Computed values

Formula, Symmetry, System, Functional, Remark, Result
PtIn2, Fm-3m, -, PBEsol, -, electronic density of states near the Fermi level (within about 0.4 eV) 0.379 states/eV per atom
RuFeN4, "P2_12_12, no. 18", superlattice with 2/2 periodicity, mBEEF, -, electronic density of states near the Fermi level (within about 0.4 eV) 0.468 states/eV per atom
Ni2BC, "Amm2, no. 38", superlattice with 1/1 periodicity, SCAN, -, electronic density of states near the Fermi level (within about 0.4 eV) 0.462 states/eV per atom
Hg2BiSbAs2, Pc, 2 + 2 superlattice, OFR2, "doubtful: the k-mesh, or the interpolation on it, may be too coarse", electronic density of states near the Fermi level (within about 0.4 eV) 0.259 states/eV per atom
RuPd, "P-3m1, no. 164", superlattice with 4/4 periodicity, LAK, -, electronic density of states near the Fermi level (within about 0.4 eV) 1.176 states/eV per atom
Pt3Co3Ru2Nb4, "R-3m, no. 166", superlattice with 2/2 periodicity, r²SCAN, -, electronic density of states near the Fermi level (within about 0.4 eV) 1.038 states/eV per atom; spin polarization near EF -8.43 %; maximum local spin moment 1.712 μ_B
AgCuCoSn, Pmmm, -, PBEsol, -, electronic density of states near the Fermi level (within about 0.4 eV) 0.688 states/eV per atom
AlInZrTa, "P4mm, no. 99", -, WC, -, electronic density of states near the Fermi level (within about 0.4 eV) 0.536 states/eV per atom
TaVSi4, P4/mmm, 1 + 1 superlattice, WC, -, electronic density of states near the Fermi level (within about 0.4 eV) 0.352 states/eV per atom
HfTe2, "P6_3mc, no. 186", -, HSE06, -, electronic density of states near the Fermi level (within about 0.4 eV) 0.200 states/eV per atom
ScZrP2, R-3m, -, SG4, -, electronic density of states near the Fermi level (within about 0.4 eV) 0.352 states/eV per atom
FeMnNb, "Imma, no. 74", -, PBEsol, -, electronic density of states near the Fermi level (within about 0.4 eV) 1.416 states/eV per atom
CuZrSi, "Pnma, no. 62", -, PBEsol, -, electronic density of states near the Fermi level (within about 0.4 eV) 0.447 states/eV per atom
WReLi4S6, "R-3, no. 148", superlattice with 1/1 periodicity, r²SCAN, -, electronic density of states near the Fermi level (within about 0.4 eV) 0.479 states/eV per atom
rock-salt ZrC, "Fm-3m, no. 225", -, mBEEF, -, electronic density of states near the Fermi level (within about 0.4 eV) 0.142 states/eV per atom
Ni3Cu3C2, "R32, no. 155", superlattice with 1/1 periodicity, PBEsol, "doubtful: the average over energy may be far from the value at the Fermi level itself, and can even change the other way", electronic density of states near the Fermi level (within about 0.4 eV) 0.360 states/eV per atom